Calculated properties

compound & space group & system & theory & remark & result \\
\hline
P adatom on Co(0001) & - & - & rev-vdW-DF2 & - & net Bader charge of the adsorbate -0.19 e; work function change upon adsorption at one adsorbate per 0.85 nm² 0.03 eV; highest harmonic wavenumber of the adsorbate 338 cm-1 \\
Si0.5Ge0.5(100)-(2×1), with one H on each dimer atom, then modified (H replaced by F: 1.6 per nm²) & - & recoil ejection of SiF from the surface, kick along the outward normal to the group SiF as a whole, which has 3 Si-Ge bonds to the surface and whose Si lies 1.53 Å below the highest atom, 1.22 nm² cell at 0 K, one trajectory after a recoil of 7.469 eV & r2SCAN molecular dynamics & - & sum of the sphere-projected local magnetic moments on the SiF at 10.3 fs 0.00 μ_B; sum of the sphere-projected local magnetic moments on the SiF at 20.8 fs 0.00 μ_B; sum of the sphere-projected local magnetic moments on the SiF at 32.8 fs 0.00 μ_B; sum of the sphere-projected local magnetic moments on the SiF at 49.3 fs 0.00 μ_B; sum of the sphere-projected local magnetic moments on the SiF at 65.8 fs 0.00 μ_B; sum of the sphere-projected local magnetic moments on the SiF at 86.8 fs 0.00 μ_B \\
Ta (elemental tantalum) & Im-3m, no. 229 & free-standing [100] nanowire (d = 1.32 nm), 25 atoms per repeat, 300 K, current along the wire & PBEsol + non-self-consistent spin-orbit coupling on rescaled r2SCAN geometries & not checked against measurements; functionals differ widely on its moments & ballistic conductance at E − E$_{F}$ = -0.2 eV 23.1 G₀; ballistic conductance at E − E$_{F}$ = -0.1 eV 26.6 G₀; ballistic conductance at E − E$_{F}$ = +0.1 eV 22.1 G₀; ballistic conductance at E − E$_{F}$ = +0.2 eV 20.5 G₀ \\
ferroelectric lithium metatantalate & - & F incorporated on the O sublattice & r2SCAN with HSE06 band edges + a polaron self-interaction correction & this method missed its lab check on levels & no-phonon line energy for hole trapping by the defect in charge state 0 4.92 eV; structural relaxation energy after a defect of charge 0 captures a hole 0.77 eV; ⟨ħω⟩ (h⁺ capture, initial q = 0) 90 meV; lower-bound estimate of the Huang–Rhys parameter S for hole trapping in charge state 0 8.5; classical nonradiative hole-trapping barrier (defect charge 0 before capture) 5.58 eV; emission FWHM at room temperature for hole capture in charge state 0 0.64 eV \\
gaseous Ru(allyl)I(CO) & - & name: (allyl)(carbonyl)iodoruthenium & binary-encounter-Bethe (BEB) theory on Hartree-Fock orbitals with an ωB97M-V threshold & not checked against measurements; Hartree-Fock's electronic state may differ from DFT's & maximum total electron ionization cross section σ$_{max}$ 19.5 Å²; incident electron energy at maximum ionization cross section 72 eV \\
reaction AlBr$_{3}$(CO)(g) + e⁻ → AlBr$_{3}$⁻(g) + CO(g) & - & - & PBE0-D3(BJ)//ωB97X-D3(BJ) & not checked against measurements & thermochemical threshold at 0 K -1.09 eV \\
RuAl (ruthenium monoaluminide) & Pm-3m, no. 221 & molybdenum on an aluminum site at an antiphase domain boundary lying on (110), with a shift of 1/2[1-11], after sliding sideways from the ideal structure & RPBE on r2SCAN geometries & not checked against measurements & segregation energy at the site closest to the fault plane (negative = bound) 0.087 eV; E$_{seg}$ at the most stable site near the fault, negative for binding 0.026 eV \\
Ni$_{3}$Si (trinickel silicide) & Pm-3m, no. 221 & - & r2SCAN+SOC & not checked against measurements & A$_{FS}$ (sum of spin-up and spin-down) 12.5 Å⁻²; average carrier speed at the Fermi level 1.84 ×10⁵ m/s; N(E$_{F}$) 0.567 states/(eV atom) \\